First-principles data

Formula; Symmetry; Case; Functional; Result
GaTaO4; #12; hole-type charge carriers; r2SCAN+SOC; "thermopower S with 1e+18 carriers/cm³ at room temperature 753 uV/K; thermopower S with 1e+19 carriers/cm³ at room temperature 554 uV/K; thermopower S with 1e+20 carriers/cm³ at room temperature 356 uV/K; thermopower S with 1e+21 carriers/cm³ at room temperature 161 uV/K"
Hg2Ge2AsP3; #5; free carriers (electrons); HSE06+SOC; "thermopower S with 1e+18 carriers/cm³ at 600 K -204 uV/K; thermopower S with 1e+19 carriers/cm³ at 600 K -77 uV/K"